DFT-PBEsol gives a nanosheet of Sn2SO (remark: doubtful: the cell and its end members may not have kept one structure) an energy of mixing from SnO and SnS as such sheets of 109.8 meV/atom.